First-principles data

formula  functional  sum of net atomic Bader charges over the adsorbate [e]  ΔΦ (after minus before adsorption) at one adsorbate per 0.93 nm² [eV]  highest harmonic vibrational frequency of the adsorbate [1/cm]
CCHCCO on Ru(101̄1)  rev-vdW-DF2  -1.04  0.25  3008